First-principles data

- V5Mn6Ga (space group Immm, No. 71): r²SCAN modulus of rigidity (G) 76 GPa, modulus of elasticity in tension 177 GPa